lanthanum yttrium nitride LaYN2 (space group C2/m) / DFT-PBE / shortest distance from La to its first shell of neighbours 2.538 Å / longest distance from La to its first shell of neighbours 2.680 Å